Computed values

At the PBE level, Ba3SnTi2O9 (P4/mmm) shows a ΔEf of -2.78 eV per atom.

According to PBE, ordered Ga0.5Al0.5As (P3m1) has a ΔEf of -0.41 eV per atom.